Formula & Space group & Method & Result \\
\hline
Pd$_3$Al$_2$ & P6$_3$/mmc & DFT (r2SCAN) & unscreened plasma frequency 3.52 eV; r.m.s. Fermi speed 5.67 ×10⁵ m/s; ρ$_{0λ}$ product 24.1 ×10⁻¹⁶ Ω m²; lowest free-carrier plasma energy 3.29 eV; plasma frequency along the direction where it is highest 3.93 eV; product of resistivity and electron mean free path along the most favourable axis 21.0 ×10⁻¹⁶ Ω m² \\
Cr$_3$GaC & Pm$\bar{3}$m & DFT (r2SCAN) & V/N 12.3 A^3/atom \\
Rb$_3$CuS$_2$ & R$\bar{3}$c & r2SCAN+rVV10 & Cu NQCC (absolute value) 59.5 MHz; highest Cu NQR frequency 29.7 MHz; EFG tensor eigenvalue V$_{zz}$ for S 4.19 ×10²¹ V/m²; S-site field-gradient asymmetry parameter 0.00; S NQCC (absolute value) 7.03 MHz; highest S NQR frequency 3.51 MHz \\
ThZn$_2$ & P6/mmm & DFT (r2SCAN) & spectral reflectance R(λ) at 450 nm 69 %; spectral reflectance R(λ) at 550 nm 71 %; spectral reflectance R(λ) at 633 nm 69 %; spectral reflectance R(λ) at 650 nm 68 % \\
NiAsSe & P2$_1$/c & DFT (r2SCAN) & number of electrons in occupied 4p states per Se atom 4.4; E$_F$-referenced center of mass of the occupied Se 4p partial DOS -4.35 eV \\
La$_2$NICl$_2$ & C2/m & r2SCAN+rVV10 & number of electrons in occupied 5d states per La atom 1.6; occupied La 5d band centre relative to the VBM -2.30 eV; number of electrons in occupied 4f states per La atom 0.2; occupied La 4f band centre relative to the VBM -1.27 eV; number of electrons in occupied 2p states per N atom 3.9; occupied N 2p band centre relative to the VBM -0.79 eV \\
LaPuBr$_6$ & R$\bar{3}$ & r2SCAN+rVV10 & theoretical electronic band gap 1.04 eV \\
ZnMnO$_3$ & Pnma & r2SCAN+U & magnetization M 0.60 μB/atom \\
K$_2$C$_4$O$_2$S$_2$·2H$_2$O & P2$_1$/c & r2SCAN+rVV10 & bulk modulus K 18 GPa \\
MgCo$_2$F$_6$ & R3 & hybrid DFT (HSE06) & theoretical electronic band gap 4.80 eV \\
CuPtSbS$_2$ & Cmc2$_1$ & DFT (r2SCAN) & modulus of rigidity 44.8 GPa; Young's modulus 118 GPa; transverse contraction ratio 0.31; density 7.71 g cm⁻³; bulk modulus of elasticity 105 GPa; universal anisotropy factor A$_U$ 0.37 \\
C$_7$H$_6$NNaO$_3$S$_2$ & P2$_1$2$_1$2$_1$ & r2SCAN+rVV10 & pressure derivative of the band gap -80.6 meV/GPa; theoretical hydrostatic deformation potential of the gap (dE_g/dlnV) 1.14 eV; theoretical dE_g^dir/d ln V 1.14 eV; bulk modulus of elasticity 14.2 GPa \\